We ran rev-vdW-DF2 on GeSe3Sn in No. 12 and found that its mean atomic volume is 27.9 Å^3/atom. We ran r2SCAN+U on AgCaO4V in No. 63 (no spin) and found that its density is 4.47 g/cc. When Cu3O6Tl in No. 65 is calculated with r2SCAN+U, the modulus of rigidity is 60 GPa and the modulus of elasticity in tension is 162 GPa. We ran DFT-r2SCAN on Ba2CaRuSb3 in P1 and found that its ΔH_f is -0.95 eV atom⁻¹. We ran r2SCAN+rVV10 on CoCu2Se3 in No. 139 and found that its ΔH_f is -0.10 eV atom⁻¹. When B3CoFe4 in No. 140 is calculated with DFT-PBEsol, the K_0 is 265 GPa. When InNb2Sn in No. 8 is calculated with DFT-r2SCAN, the magnetic moment per atom is 0.00 Bohr magnetons per atom. We ran r2SCAN+rVV10 on FePS3 in No. 12 and found that its ΔH_f is -0.42 eV atom⁻¹. When Ga3LaO6 in No. 137 (no spin) is calculated with r2SCAN+U, the mean atomic volume is 10.9 Å^3/atom. We ran r2SCAN+rVV10 on Cu4ErGe4Y3 in No. 156 and found that its mean atomic volume is 18.6 Å^3/atom. We ran DFT-r2SCAN on Fe4Ni2Pt in No. 12 and found that its magnetic moment per atom is 1.95 Bohr magnetons per atom. We ran r2SCAN+rVV10 on As4Co3Sn3 in No. 61 and found that its mean atomic volume is 17.6 Å^3/atom. We ran a fit to the RPA's screening (on r2SCAN's bands) on KCN in P4/mmm and found that its range-separation parameter of the model dielectric function is 1.28 Å⁻¹. We ran r2SCAN+rVV10 on Cu5S4Y in No. 12 and found that its density is 5.47 g/cc, its ΔE vs. competing phases is 34 meV per atom and its cohesive energy per atom is 4.48 eV atom⁻¹. We ran DFT-r2SCAN on BaCuO3Y in No. 62 and found that its density is 5.26 g/cc, its ΔE vs. competing phases is 58 meV per atom and its cohesive energy per atom is 5.75 eV atom⁻¹. When the (10-10) facet of B6Sb in No. 166 is calculated with DFT-r2SCAN, the surface energy γ is 2.15 J m⁻². We ran DFT-PBEsol on Ni2Pd11Sn3 in No. 123 and found that its mean atomic volume is 14.9 Å^3/atom. We ran DFT-r2SCAN on Mg2O4Ta in No. 8 and found that its mean atomic volume is 11.3 Å^3/atom. We ran r2SCAN+rVV10 fit to orders on Cr2Se2IBr in Imm2 and found that its spin-wave bandwidth (total-energy mapping method) is 88 meV, its Curie–Weiss temperature Θ_CW from exchange parameters fitted to magnetic orderings is 355 K and its mean-field magnetic ordering temperature from energy mapping is 355 K. When In3O4 in No. 15 is calculated with DFT-r2SCAN, the mean atomic volume is 13.6 Å^3/atom. When Ag2Cl6Re in No. 148 is calculated with r2SCAN+rVV10, the modulus of rigidity is 8 GPa and the modulus of elasticity in tension is 23 GPa. When melanothallite (Cl2Cu2O) is calculated with r2SCAN+U, the calculated energy band gap is 1.63 eV. When Al2FeSc in No. 63 is calculated with DFT-r2SCAN, the ΔH_f is -0.32 eV atom⁻¹. We ran r2SCAN+DMFT at 600 K with a fixed double counting, paramagnetic on CrRu2Ta in No. 225 (double counting: fixed, bands: r2scan, kelvin: 600) and found that its energy gap from paramagnetic DMFT is 0.0 eV, its largest PM-state long-lived site magnetic moment along one axis calculated with DMFT is 3.10 μB and its largest instantaneous local magnetic moment along one axis from DMFT is 3.44 μB. When O5Si2Ti in No. 2 is calculated with r2SCAN+U, the largest site-resolved magnetic moment is 1.08 μB and the saturation magnetization is 0.00 T. We ran r2SCAN+U on Na2Ni2O6Sr in No. 15 and found that its density is 4.47 g/cc. When CoF6Zn2 in No. 5 is calculated with r2SCAN+U, the magnetic moment per atom is 0.00 Bohr magnetons per atom. We ran r2SCAN+rVV10 on AlScSe5Zr in No. 2 and found that its magnetic moment per atom is 0.00 Bohr magnetons per atom. When Hf3Si5 in P-62m is calculated with DFT-r2SCAN, the density is 8.68 g/cc, the ΔE vs. competing phases is 208 meV per atom, the cohesive energy per atom is 5.74 eV atom⁻¹ and the density of states at the Fermi level is 0.50 per eV per atom. When Mg6Bi3As in Ia-3 is calculated with DFT-HSE06, the calculated energy band gap is 1.05 eV. When BaGeO2 in No. 2 is calculated with DFT-r2SCAN, the calculated energy band gap is 0.29 eV. We ran DFT-r2SCAN on CFe2Ge2Sc2 in No. 12 and found that its largest site-resolved magnetic moment is 2.17 μB, its saturation magnetization is 0.00 T, its magnitude of the spin polarisation P at the Fermi energy is 0.00 % and its energy gain of the FM state over the most stable alternative spin configuration is -108.9 meV per magnetic atom.